DFT results

Ta3Sb (Pm-3n) by SCAN (remark: doubtful: it includes the strain energy of another functional's geometry) -> energy of formation -0.16 eV/atom
GeSb2Te4, isolated sheet, bilayer, 180° twist, Te on top of Te by rev-vdW-DF2 (remark: doubtful) -> work function 4.39 eV